LaAl(BO₃)₂ (R3̄, rhombohedral), electron transport | HSE06+SOC | Seebeck coefficient at 900 K (doping 1e+18 per cm³): -826 μV/K | Seebeck coefficient at 900 K (doping 1e+19 per cm³): -628 μV/K | Seebeck coefficient at 900 K (doping 1e+20 per cm³): -429 μV/K | Seebeck coefficient at 900 K (doping 1e+21 per cm³): -230 μV/K
W₂Te₃Se (Pm, monoclinic), at 600 K | r²SCAN+rVV10 | median free path (heat carriers): 31 nm | median speed (heat carriers): 2.1 km/s | median lifetime (heat carriers): 11 ps
Ag₂BiInS₄ (Pmn2₁, orthorhombic) | r²SCAN+rVV10 | vibrational free energy (50 K): 27 meV/atom | vibrational free energy (100 K): 20 meV/atom | vibrational free energy (200 K): -7 meV/atom | vibrational free energy (298 K): -44 meV/atom | vibrational free energy (600 K): -200 meV/atom | vibrational free energy (1000 K): -467 meV/atom
SrCrO₄ (P2₁/c, monoclinic) | DFT-r2SCAN | strongest infrared line: 925 cm-1 | strongest infrared line's intensity: 766 km/mol | total infrared intensity: 3122 km/mol | highest polar longitudinal frequency: 1016 cm-1
Ba2SnOF6 (Cc), electrons | r²SCAN+SOC | Seebeck coefficient at 300 K (doping 1e+18 per cm³): -447 μV/K | Seebeck coefficient at 300 K (doping 1e+19 per cm³): -254 μV/K | Seebeck coefficient at 300 K (doping 1e+20 per cm³): -93 μV/K | Seebeck coefficient at 300 K (doping 1e+21 per cm³): -25 μV/K
Hf (P6₃/mmc, hexagonal) | DFT-r2SCAN | superconducting temperature at other mu star (0.10): 5.7 K | superconducting temperature at other mu star (0.16): 3.4 K
Ca₄PNSe (Cmcm, orthorhombic) | r²SCAN+SOC | undoped conductivity over relaxation time (600 K): 5.9e-05 ×10¹⁸ per Ω m s | undoped conductivity over relaxation time (900 K): 0.0046 ×10¹⁸ per Ω m s
rock salt NdSb | DFT-HSE06 | undoped Seebeck coefficient with scattering by density of states (300 K): 0 μV/K | undoped Seebeck coefficient with scattering by density of states (600 K): -1 μV/K | undoped Seebeck coefficient with scattering by density of states (900 K): -2 μV/K
alpha-Sn (Fd-3m), electrons | r²SCAN+SOC (remark: The undoped crystal's own electrons and holes change the coefficient by 10 μV/K or more up to 10¹⁹ per cm³ at 300 K, up to 10²⁰ at 600 K and up to 10²⁰ at 900 K, and the second set's often at heavier doping and lower temperature too. Those values hang on the overlap, and on giving electrons and holes the same relaxation time. r2SCAN can close a real gap. HSE06 gives these bands no gap) | Seebeck coefficient at 300 K (doping 1e+18 per cm³): -68 μV/K | Seebeck coefficient at 300 K (doping 1e+19 per cm³): -72 μV/K | Seebeck coefficient at 300 K (doping 1e+20 per cm³): -63 μV/K | Seebeck coefficient at 300 K (doping 1e+21 per cm³): -21 μV/K
Y₆MnSi₂S₁₄ (P3, trigonal), at 300 K | DFT-r2SCAN | lattice thermal conductivity (a): 1.9 W/(m K) | lattice thermal conductivity (b): 1.9 W/(m K) | lattice thermal conductivity (c): 2.0 W/(m K)
Ba₃Se₄I₂ (C2/c, monoclinic), at 300 K | r²SCAN+rVV10 | frequency below which heat is carried (50%): 24 cm-1 | frequency below which heat is carried (90%): 79 cm-1
BiCrO₄F (C2/m, monoclinic) | DFT-r2SCAN | highest mode slope: 2.2 cm-1/GPa | highest mode Gruneisen parameter: 0.12 | bulk modulus: 53 GPa